{"compound": "bare monoclinic ZrO2(-111)", "system": "ligand transfer O* + SOCl2 → O-SOCl* + Cl*, which hands Cl to a top Zr atom (originally bonded to 6 O), 1.33 nm² cell", "method": "rev-vdW-DF2//r2SCAN+rVV10", "remark": "not checked against measurements", "adsorption energy E_ads prior to reaction, with negative values for exothermic adsorption [eV]": -0.98}